DFT results

amorphous InGaZnO4 with a low mass density of 5.53 g cm⁻³, H atom (of a hydroxyl; nearest O at 0.964 and 2.44 Å; its O has Ga at 2.12 Å (which has 5 O), In at 2.23 Å (6 O), In at 2.27 Å (5 O)) at interstitial H (charge +1; as a hydroxyl; nearest metals In at 2.6 Å, Ga at 2.6 Å, In at 3.0 Å, Ga at 3.0 Å and Zn at 3.5 Å); LAK on r2SCAN geometries (remark: such values missed their lab check, which had only other elements; a learned potential made the glass; includes a lasting rearrangement of the glass); ²H quadrupolar coupling constant (C_Q) 0.309 MHz; asymmetry parameter η of the electric field gradient tensor 0.03
adatom-bearing Cu(111), reaction Cu* + HCl(g) + 2 PMe3(g) → CuCl(PMe3)2(g) + 0.5 H2(g) at the added Cu atom (originally bonded to 3 Cu), surface area of 1.37 nm² per cell; rev-vdW-DF2//r2SCAN+rVV10 (remark: not checked against measurements); overall reaction energy per removed atom -1.87 eV
otherwise clean Si(001)-2×1 with its in-plane lattice constant strained by −3.0%, reaction SiH2* → SiH* + H* (decomposition of an adsorbed fragment; the group's H moves to a surface Si atom that is two bonds from its site) bridging the two atoms of one dimer (Si and Si), A = 2.22 nm² per surface cell; transition-state theory on HSE06-D3(BJ)//r2SCAN+rVV10 (remark: r2SCAN+rVV10 missed its lab check on barriers; the path was followed in a higher electronic state); decadic logarithm of the kinetic constant for passing over the barrier, k in s⁻¹, at 400 °C 4.6; decadic logarithm of the kinetic constant for passing over the barrier, k in s⁻¹, at 600 °C 6.5; decadic logarithm of the kinetic constant for passing over the barrier, k in s⁻¹, at 800 °C 7.7; decadic logarithm of the kinetic constant for passing over the barrier, k in s⁻¹, at 1000 °C 8.6
Ta(OH)3⁺ + OH⁻ channel in the electron-impact ion-pair dissociation of gas-phase Ta(OH)4; B2GP-PLYP-D3(BJ)//ωB97X-D3(BJ) (remark: not checked against measurements); thermochemical onset at 0 K 8.92 eV
gaseous WOF4(NHMe2), name: (dimethylamine)tetrafluorooxotungsten; ωB97X-D3(BJ); ZPE correction 2.989 eV
bilayer H-MoTe2 with 3R-type AbA BcB stacking, P_⊥ = 8 GPa, sites bottom → top, anions uppercase; optB86b-vdW (remark: not checked against measurements; sensitive to the choice of valence shells); vertical separation between the closest atomic planes of neighboring layers 2.856 Å
amorphous SiO2 with 4.1 OH per nm², reaction O-[C3H9Si]* + CoCp2 → O-Co(C5H5)* + [C3H9Si]C5H5 (CoCp2 = bis(cyclopentadienyl)cobalt) at a full inhibitor layer of (dimethylamino)trimethylsilane (bound by SiMe3(NMe2) + H* → SiC3H9* + C2H7N; 2.8 per nm²), less one molecule per cell,, 1.45 nm² cell; rev-vdW-DF2//r2SCAN+rVV10 (remark: not checked against measurements; a structure isn't fully relaxed; from a constrained structure, not a true saddle; one patch of a glass that a learned potential made; the slab has a lower form); energy of the transition state with respect to the separated reactants 2.58 eV; energy barrier with respect to the adsorbed state 3.26 eV
hydroxyl-terminated monoclinic HfO2(-111) with 2.3 terminal and 2.3 bridged OH per nm², band of the bend of OH bonded to two Hf (the higher in wavenumber of 2 such; 2 modes per cell) at the reacting site before the step OH* + EtSH → SEt* + H2O, in-plane cell area of 1.3 nm²; rev-vdW-DF2 (remark: not checked against measurements); infrared band strength per cell for out-of-plane polarisation 1.4 km/mol
H interstitial in amorphous In-Ga-Zn-O (In:Ga:Zn = 5:1:6), realization no. 6 of the 162-atom cell, electron chemical potential at the CBM, atomic reference ½H2; HSE06 (relaxed in HSE06) (remark: a learned potential made the glass; not checked against measurements; includes a lasting rearrangement of the glass); energy of formation at the most favourable site as a hydroxyl group with two neighbouring trapped electrons (charge -1) 0.38 eV
B-Ta2O5, Er substituting for Ta; DD-RSH-CAM (remark: 4f levels left out); charge-state transition level (0/−) referenced to the VBM 1.61 eV; charge-state transition level (0/−) under the CBM 4.04 eV; charge-state transition level (−/2−) referenced to the VBM 2.06 eV; charge-state transition level (−/2−) under the CBM 3.60 eV
bilayer-stepped 4H-SiC(000-1), otherwise H-saturated, reaction AlCl3(g) → AlCl2* + Cl* (dissociative adsorption; AlCl2 goes to the Si atom and Cl to the C atom) at an atom of a step's edge and a top atom bonded to it (bare Si and bare C), A = 2.62 nm² per surface cell; r2SCAN+rVV10 (remark: this method missed its lab check on barriers); activation energy with respect to the adsorbed reactant 3.01 eV; E_TS − E(separated reactants) -0.30 eV; reverse reaction barrier 0.68 eV
gas-phase dissociative ionization e⁻ + MoO(OEt) → MoO⁺ + OEt + 2 e⁻; CCSD(T)//ωB97X-D3(BJ) (remark: not checked against measurements; some of this molecule's thresholds have a large triples correction; a ground state's spin is unsure; a structure keeps a stray imaginary mode); thermochemical onset at 0 K 12.05 eV
bare CoSi2(111), ending in a Si-Co-Si trilayer, C atom (bonded to 3 H and C; one of 4 alike) of intact adsorbed Si(OEt)4, coverage 0.91 per nm²; r2SCAN+rVV10; C-H bond distance 1.09 Å; C-C bond distance 1.51 Å; height relative to the topmost heavy atom of the surface before adsorption 3.0 Å
amorphous Al2O3 film surface with an areal OH density of 7.2/nm², HfCl4 adsorbed on a full inhibitor layer of (dimethylamino)trimethylsilane (bound by SiMe3(NMe2) + H* → SiC3H9* + C2H7N; 2.7 per nm²), less one molecule per cell,, A = 1.11 nm², P = 10 Pa; transition-state theory on r2SCAN+rVV10 (remark: not checked against measurements; one patch of a glass that a learned potential made; the slab has a lower form; with estimated vibrations); log₁₀ of the equilibrium fractional surface coverage of the undissociated molecule at 250 °C, reactions excluded 0.0
the aqueous oxidation of the Si-H bond of Si(GeH3)3-H (a cluster model of SiGe) by HO2⁻, 3 further explicit waters, etchant at 1 mol/L, multistep oxidation; ωB97M-V/C-PCM//B3LYP-D4 (remark: this method missed its lab check; probably too high, as this functional overestimates saddles with a long O-O bond); Gibbs energy at 25 °C of the 2nd TS (forming bond H–O, breaking bonds Si–H and O–O) minus that of the separated reactants 86.4 kJ/mol
Ba-doped SrTiO3 perovskite (1 Ba replacing Sr per 4 f.u.), (001) film at -3% biaxial strain, space group Cmm2; HSE06 on r2SCAN+rVV10 geometries (remark: not checked against measurements; for one orientation of the dopants); calculated band-gap energy 3.6 eV
amorphous In-Ga-Zn-O (In:Ga:Zn = 5:1:3), Ga atom (with a share of the trapped electrons; neighbours O at 1.87, 1.88 and 1.95 Å; nearest metal Zn at 2.72 Å; 1.56 Å from the defect) at an O vacancy (charge 0; the missing O was bonded to 1 Ga and 2 Zn; nearest metals Ga at 1.6 Å, Zn at 1.7 Å, Zn at 1.8 Å, In at 3.0 Å and Ga at 3.4 Å); HSE06 ΔSCF on r2SCAN geometries (remark: not checked against measurements; a learned potential made the glass); ΔBE(Ga 2p) relative to the Ga mean in the defect-free film 0.00 eV
aqueous [CoF6]³⁻, octahedral, singlet; ωB97M-V/SMD//B3LYP-D4 with no outer waters (remark: a species may have a lower form); net atomic charge of cobalt from intrinsic atomic orbitals 1.65 e; mean q_IAO per F ligand -0.78 e
adsorbed layer of N atoms on W(110), in-plane cell area 1.14 nm²; rev-vdW-DF2; Φ(θ = 14.1 nm⁻²) 6.15 eV; adsorbate Bader charge, averaged over the adlayer, at 14.1 adsorbates/nm² -1.27 e
wurtzite AlN with 4.17% Be and 4.17% Si on the cation sublattice, relaxed lattice parameters and positions (zero stress), one Al44Be2Si2N48 SQS, no configurational averaging; r2SCAN+rVV10; ε_⊥(0) relative to c at fixed strain 7.94; clamped static relative permittivity along the c axis 9.35
freestanding (001)-oriented tetragonal Hf0.5Zr0.5O2 (P42/nmc) thin film with a thickness of 8 cation layers, bare slab with cations ordered in alternating Hf and Zr planes, Miller indices for a 3.6 × 3.6 × 5.2 Å cell; HSE06 on r2SCAN+rVV10 geometries (remark: this method missed its lab check; the k-mesh can miss a band edge); ionization energy from the bulk VBM averaged over both surfaces 8.98 eV
wurtzite Ga0.75Sc0.25N doped with 2.08% In on the cation sites, relaxed lattice parameters and positions (zero stress), one Ga35Sc12InN48 SQS, no configurational averaging; r2SCAN+rVV10; unit-cell volume per cation site 24.15 Å3; unit-cell c/a ratio 1.591; average internal parameter u 0.3833
atomic O adsorbed on bare TaC(100), coverage 0.78 per nm²; r2SCAN+rVV10 (remark: a bond of the surface opens); deformation energy of the substrate 1.98 eV; adsorbate-surface interaction energy E_int at the adsorbed geometry -8.20 eV; nonlocal dispersion component of E_ads -0.01 eV; ΔE_ZPE on adsorption 0.08 eV; maximum adsorbate vibrational wavenumber (harmonic approximation) 908 cm^-1
dissociative attachment process e + TiF(NH3) → F⁻ + Ti(NH3) in the gas phase; B2GP-PLYP-D3(BJ)//ωB97X-D3(BJ) (remark: not checked against measurements; a ground state's spin is unsure); thermochemical onset at 0 K 2.69 eV